DFT results

1. TiVW2 in Fm-3m: r2SCAN+DMFT at 600 K with a fixed double counting, paramagnetic PM-state E_gap (DMFT) 0.0 eV, DMFT mass enhancement 1/Z 1.08, DMFT instantaneous local magnetic moment 1.752 μ_B, long-time local moment from DMFT 0.13 μ_B
2. BFe6Ge2 in P-62m: r2SCAN+DMFT at 600 K with a fixed double counting, paramagnetic PM-state E_gap (DMFT) 0.0 eV, maximum DMFT instantaneous local moment √⟨m_z²⟩ 2.22 μ_B, largest long-lived local moment of the paramagnet along a single axis from dynamical mean-field theory 1.64 μ_B
3. L10 MnPd in P4/mmm: r2SCAN+DMFT at 600 K with a fixed double counting, paramagnetic PM-state E_gap (DMFT) 0.0 eV, maximum DMFT instantaneous local moment √⟨m_z²⟩ 3.99 μ_B, largest long-lived local moment of the paramagnet along a single axis from dynamical mean-field theory 3.90 μ_B
4. ZrTi2Ge in P42/n, double counting: fixed, bands: pbesol, kelvin: 600: PBEsol+DMFT at 600 K with a fixed double counting, paramagnetic PM-state E_gap (DMFT) 0.0 eV, DMFT mass enhancement 1/Z 1.22, Sommerfeld parameter γ per f.u. in dynamical mean-field theory (DMFT) 14.5 mJ/(mol K²), largest long-lived local moment of the paramagnet along a single axis from dynamical mean-field theory 0.29 μ_B, maximum DMFT instantaneous local moment √⟨m_z²⟩ 1.68 μ_B